Calculated properties

At the LDA level, VAsP [C2/m] shows an E_form of -0.57 eV per atom.
At the PET-OMat-S (machine-learned potential) level, Mg2ZrN2 [P-3m1] (-1% uniaxial strain along [0001]) shows a softest optical mode frequency at q = 0 (negative if unstable) of 164.9 cm⁻¹.
According to PET-MAD-S 1.6 (machine-learned potential), ordered InAs0.8Sb0.2 [I-4m2] (remark: without LO-TO splitting) has a highest optical phonon frequency at Γ of 223 cm⁻¹.
At the r²SCAN level, Ru2Co3 [C2/m] shows a DOS within ~0.4 eV of E_F of 1.025 states/eV per atom, a spin polarization ratio near the Fermi energy of -33.91 % and a largest on-site spin moment of 1.993 μB.
At the DSH level, NaScSe2 [P-3m1] shows a calculated lowest direct bandgap of 3.590 eV.
According to Stillinger-Weber (force field), Cd2Zn3S2Te3 [R3m] (remark: without LO-TO splitting) has a highest optical phonon frequency at Γ of 417 cm⁻¹.
At the HSE06 level, PdSnF6 [R-3m] (on the lattice of PdPbF6) shows a calculated band gap of 2.50 eV.
According to PBEsol, NbZn2Al [P4/mmm] (remark: without LO-TO splitting) has a highest optical phonon frequency at Γ of 335 cm⁻¹.
According to PBEsol, Mg2Zn2CdS5 [Cm] has a CBM effective mass of 0.20 m_0.
According to PBEsol, Y6C2NO3 [C2/m] (at 4 GPa) has a calculated band gap of 0.00 eV.
At the LDA level, ZrTiPd [I4mm] shows a DOS within ~0.2 eV of E_F of 0.817 states/eV per atom and a ⟨v_F⟩ of 3.183 10⁵ m/s.
According to r²SCAN, NiRh2Zn3 [P4/mmm] has a phonon-limited basal-plane resistivity at 300 K of 5.155 micro-ohm cm, a phonon-limited resistivity along the c axis at 300 K of 7.320 micro-ohm cm, a λ_ep of 0.138 and an electron MFP at 300 K of 19.70 nm.
According to r²SCAN, Ag2Hg2P2Se5S3 [P1] has an average ε_∞ of 7.629 and a directionally averaged long-wavelength refractive index of 2.762.
At the PET-OMAD-S (machine-learned potential) level, In2GaAl2As5 [I-4m2] shows a volume of 24.9 Å³/atom.
At the r2SCAN-L level, YPdCd4 [F-43m] (on the lattice of YPdAu4) shows a DOS within ~0.2 eV of E_F of 0.655 states/eV per atom.
According to PBEsol, Sc2In2GaN5 [R-3m] has a volume of 11.3 Å³/atom.